cubic aluminum nitride (AlN) in F-43m, under uniaxial strain of +4.5% in the [001] direction / MS-B86bl / energy relative to the unstrained cell: 13.25 meV/atom / uniaxial stress, positive in tension: 9.631 GPa
monoclinic InGa2AlN2P2 in Pm / PET-MAD-S 1.6 (machine-learned potential) / lowest optical phonon at the zone centre (negative if imaginary): 82.56 cm⁻¹
monoclinic gallium titanium oxide (Ga4TiO8) in C2/m / r²SCAN+rVV10 / formation energy: -2.42 eV per atom
RbAgSb2S4 in C2 / r²SCANh+SOC / calculated band gap: 1.86 eV
KSnFI2 in P21/m, -1.5% biaxial strain in the (001) plane / HSE06+D3(BJ) / calculated band gap: 3.35 eV
orthorhombic Ag-Al compound AgAl7 in Cmmm / EAM (force field) / bulk modulus: 88 GPa
VWSe3Te in P3m1, on the lattice of TaWSe3Te / rVV10 / lowest optical phonon at the zone centre (negative if imaginary): 17.78 cm⁻¹
rhombohedral CIN in R3m, pressurized to 3 GPa / HSE06+D3 / volume: 21.6 Å³ per atom
triclinic SiAsS in P-1, under uniaxial strain of +1.2% in the [100] direction / rev-vdW-DF2 (remark: doubtful: it relaxed to a cell whose proportions differ from the given one's by over 8%) / energy relative to the unstrained cell: 0.254 meV/atom / uniaxial stress, positive in tension: 0.279 GPa
hexagonal Ti4SnPN2 in P-6m2 / HISS / calculated band gap: 0.00 eV
orthorhombic lead zinc sulfide (Pb2ZnS3) in Immm / HSE / mean electron effective mass: 0.25 electron masses
Mg4LaAg in P4/mmm / AM05 / volume: 23.1 Å³ per atom
orthorhombic rubidium palladium sulfide (Rb2PdS2) in Immm, under uniaxial strain of +1% in the [100] direction / r²SCAN / calculated band gap: 1.31 eV
orthorhombic K3NaC4N4 in Fmm2 / PET-OMAD-S (machine-learned potential) / bulk modulus: 19 GPa
orthorhombic Mg5S2Se3 in Imm2 / GGA-PBEsol / bulk modulus: 51 GPa
ZrCdGa2 in P4/mmm / HSE / density of states within about 0.2 eV of the Fermi level: 0.258 states/eV per atom / shear modulus (Hill average): 55.84 GPa / Young's modulus (Hill average): 141.2 GPa / elastic constant C11: 169.9 GPa / elastic constant C12: 66.81 GPa / elastic constant C13: 59.34 GPa